reaction Rh(acac)(CO)* → Rh(acac)* + CO* on Rh(111), acac: acetylacetonate by rev-vdW-DF2 → Rh-C distance in the transition state (breaking bond) 2.60 Å, magnitude of the transition state's imaginary frequency (rigid slab) 70 cm-1, net Bader charge on the adsorbate in the transition state -0.19 e, zero-point correction to the forward barrier -0.02 eV